DFT results

Crystal, Space group, System, expt., Theory, Remark, Result
Fe2Co2PtNi(10-10), No. 164, 7.0 Å thick, -, hybrid DFT (HSE06), "doubtful: the cells may differ in a second way, such as a distortion that only some of them made, so their differences needn't come from the stated change", work function 4.6 eV
Ca2ScO3, No. 71, -, -, MACE-MPA-0 (machine-learned potential), -, wavenumber of the lowest-lying optical phonon at the Brillouin zone centre (negative if imaginary) 123.2 cm-1
Zr2S3(010), No. 12, 16.1 Å thick, -, r2SCAN+SOC, -, work function 4.1 eV
Co2HfCSi, No. 63, "neutral V_{C} defect, 30-atom supercell, referenced to the pure elements", -, DFT (PBEsol), -, formation energy E_f 0.6 eV
GeSeTe, No. 25, "nanosheet, 1-layer slab", -, rVV10, doubtful, density of states N(E) averaged over approximately EF ± 0.2 eV 0.481 states/eV per atom
Y3Sc7, -, "film with its surfaces parallel to the (100) planes, slab thickness ca. 8 Å, Miller indices {110} in the underlying cubic lattice, Ti substitution at the outermost Sc positions", -, DFT (PBEsol), -, density of states N(E) averaged over approximately EF ± 0.2 eV 1.848 states/eV per atom; spin polarization P close to the Fermi level -1.26 %; largest single-site spin moment (m_max) 0.975 μB
monoclinic GeO2, P21/c, "(001) surface, 7.0 Å film", -, DFT (r2SCAN), -, E_vac − E_VBM 8.0 eV
ordered LaCo2Si0.5Ge0.5N, No. 38, -, -, DFT (PBEsol), -, net magnetization 0.1 μB per atom
CsLiCdTe2, No. 119, -, -, DFT (PBEsol), -, formation enthalpy -0.9 eV/atom
NbRh5, -, "(100) film, about 8 Å thick, with Hf for the outermost Nb", -, rMS-RPBEl, -, density of states N(E) averaged over approximately EF ± 0.2 eV 1.257 states/eV per atom
CaMgSc2Zn4, No. 166, "neutral V_{Ca} defect, 32-atom supercell, referenced to the pure elements", -, DFT (r2SCAN), -, formation energy E_f 1.2 eV
ordered TaW4.5Mo0.5(10-10), No. 164, 7.8 Å thick, -, hybrid DFT (HSE06), -, work function 4.3 eV
CaAg6Ga4, No. 187, "Pb_{Ag} defect (10-fold site), sublattice concentration 1/18", -, hybrid DFT (HSE06), -, density of states N(E) averaged over approximately EF ± 0.4 eV 0.284 states/eV per atom
Al3AsSb2(10-10), No. 186, 11.0 Å thick, -, hybrid DFT (HSE06), -, E_vac − E_VBM 5.2 eV
ScPd14Zn, No. 123, -, -, PET-OMat-S (machine-learned potential), -, elastic stiffness c44 69.19 GPa; ν (Hill average) 0.370
Y2ScAu(100), No. 44, 10.7 Å thick, -, v2-sregTM, -, work function 3.3 eV
In2S2Se, No. 15, -, -, PET-OMAD-S (machine-learned potential), -, B0 72 GPa
Ca2ZnO3(010), No. 71, 14.0 Å thick, -, DFT (r2SCAN), -, electron affinity (EA) 1.3 eV
TaV5W4(110), No. 123, 8.7 Å thick, -, hybrid DFT (HSE06), -, calculated electronic band gap 0.0 eV
CsYSnCl6(11-20), No. 149, 7.2 Å thick, -, DFT (PBEsol), -, calculated minimum vertical band gap 3.904 eV
TiW6(11-20), No. 148, 11.8 Å thick, -, optB88-vdW, doubtful: it includes the strain energy of another functional's geometry, surface energy 3.6 J m⁻²
AuAg3In(11-20), No. 160, 10.4 Å thick, -, vdW-DF2, doubtful: it includes the strain energy of another functional's geometry, surface energy 0.3 J m⁻²
LaYO3, P-6m2, -, -, DFT (PBEsol), -, Voigt–Reuss–Hill shear modulus 37.43 GPa; E_Hill 100.5 GPa; elastic stiffness c11 137.9 GPa; elastic stiffness c12 90.12 GPa; elastic stiffness c13 52.97 GPa; elastic stiffness c33 326.7 GPa
ideal beta-cristobalite silicon dioxide, -, -, "a = 7.12 Å (cristobalite (C9 type)), density 2.2 g/cm³ (β-cristobalite)", DFT (r2SCAN), -, length of lattice vector a 7.403 Å; mass density 1.967 g/cc; mean nearest-neighbour distance 1.603 Å; Si–neighbour distance averaged over the 4 closest atoms 1.603 Å